1. gaseous Y(NH2)3, name: triamidoyttrium: ωB97X-D3(BJ) Y partial atomic charge (Hirshfeld) 0.90 e, net charge of each amido ligand from Hirshfeld population analysis -0.30 e
2. gaseous Y(NH2)2⁺, singlet, cation of: diamidoyttrium: ωB97X-D3(BJ) Y partial atomic charge (Hirshfeld) 1.31 e, net charge of each amido ligand from Hirshfeld population analysis -0.16 e
3. gaseous YBr2(NH2), name: amidodibromoyttrium: ωB97X-D3(BJ) Y partial atomic charge (Hirshfeld) 0.82 e, charge on each bromine atom by Hirshfeld partitioning -0.29 e, net charge on the amido ligand from Hirshfeld population analysis -0.23 e
4. gaseous YCp3, name: tris(cyclopentadienyl)yttrium: ωB97X-D3(BJ) Y partial atomic charge (Hirshfeld) 0.56 e, net charge on each Cp ligand from Hirshfeld population analysis -0.19 e
5. gaseous YH(NHMe)2⁺, doublet, cation of: hydridobis(methylamido)yttrium: ωB97X-D3(BJ) Y partial atomic charge (Hirshfeld) 1.00 e, charge from Hirshfeld population analysis on the lone H bound to the central Y -0.24 e, least positive Hirshfeld charge on one methylamido ligand -0.10 e, most positive Hirshfeld charge on one methylamido ligand 0.34 e, Hirshfeld spin population ρ_spin(Y) 0.01, Hirshfeld spin population on the terminal H atom bonded to the central Y 0.00
6. gaseous YCl, name: yttrium monochloride: ωB97X-D3(BJ) Y partial atomic charge (Hirshfeld) 0.28 e, Cl partial atomic charge (Hirshfeld) -0.28 e
7. gaseous Y(SH)2, name: bis(sulfanyl)yttrium: ωB97X-D3(BJ) Y partial atomic charge (Hirshfeld) 0.54 e, Hirshfeld charge per sulfanyl ligand -0.27 e, Hirshfeld spin population ρ_spin(Y) 0.93, Hirshfeld spin population on each sulfanyl ligand 0.03
8. gaseous Y(MeCp)2⁻, singlet, anion of: bis(methylcyclopentadienyl)yttrium: ωB97X-D3(BJ) Y partial atomic charge (Hirshfeld) -0.06 e, Hirshfeld charge on each methylcyclopentadienyl ligand -0.47 e